Simulation summary

Within HISS, Sc₂FeSiGe [Imm2, orthorhombic] (remark: doubtful: it includes the strain energy of another functional's geometry) is found to have an enthalpy of mixing ΔH_mix from the Immm end members FeSc₂Si₂ and FeSc₂Ge₂ of 162.8 meV atom⁻¹.

Sc₄Fe₂Si₃Ge [Cm, monoclinic] was studied in HISS (remark: doubtful: it includes the strain energy of another functional's geometry), where its enthalpy of mixing ΔH_mix from the Immm end members FeSc₂Si₂ and FeSc₂Ge₂ equals 84.93 meV atom⁻¹.